Calculated properties

SnCdCu₂Se₃Te (Cm, No. 8) by PET-OMAD-S+D3(BJ) (machine-learned potential) -> isotropic shear modulus μ (Hill approximation) 18.63 GPa, polycrystalline Young's modulus (Hill) 50.87 GPa, VRH Poisson's ratio 0.365, longitudinal wave speed cL in a polycrystal 3.780 km s⁻¹, vt (polycrystal) 1.740 km s⁻¹, θD from the mean sound velocity 201.3 K